Computed values

- hafnon (HfO4Si), defect pair of lanthanum at the hafnium position and phosphorus at the silicon position, charge -1, spin 1/2, about C1 symmetry, nucleus: Hf with 8 O at 2.11 to 2.27 Å, 3.68 Å from the atom with the most spin: PBEsol on HSE06 geometries (remark: this charge is never the stable one; the isotropic part lacks core polarization) isotropic ¹⁷⁷Hf hyperfine coupling a 8.18 MHz, axial ¹⁷⁷Hf hyperfine coupling b (A∥ = a + 2b) 0.71 MHz
- monoclinic HfO2 (space group P21/c), defect pair of barium at the hafnium position and tin at the hafnium position, charge -1, spin 1/2, about C1 symmetry, nucleus: Hf with 7 O at 2.02 to 2.32 Å, 2.11 Å from the atom with the most spin: hybrid DFT (HSE06) (remark: the isotropic part lacks core polarization) isotropic ¹⁷⁷Hf hyperfine coupling a -9.12 MHz, axial ¹⁷⁷Hf hyperfine coupling b (A∥ = a + 2b) 0.91 MHz
- HfZrO4 (space group Pc), F on O's site next to Sc on Hf's site, polar orthorhombic phase, Hf and Zr in alternate (001) planes, charge -1, spin 1/2, on the O site with 2 Hf and 1 Zr at a mean 2.11 Å, about C1 symmetry, nucleus: Hf with 7 O at 2.06 to 2.32 Å, 3.26 Å from the atom with the most spin: DD-PBE0 on HSE06 geometries (remark: hardly checked against measurements for such a metal; the isotropic part lacks core polarization) isotropic ¹⁷⁷Hf hyperfine coupling a -10.9 MHz, axial ¹⁷⁷Hf hyperfine coupling b (A∥ = a + 2b) 2.34 MHz
- theta-Al2O3, defect pair of gallium at the aluminum position and hafnium at the aluminum position, charge 0, spin 1/2, on the Al site with 4 O at a mean 1.77 Å and the Al site with 6 O at a mean 1.93 Å, about C1 symmetry, nucleus: Hf with 6 O at 2.02 to 2.25 Å, part of the defect and with the most spin: PBEsol on HSE06 geometries (remark: hardly checked against measurements for such a metal; this charge is never the stable one; the orbital term is left out, and may be large; the isotropic part lacks core polarization) isotropic ¹⁷⁷Hf hyperfine coupling a 214 MHz, axial ¹⁷⁷Hf hyperfine coupling b (A∥ = a + 2b) 9.33 MHz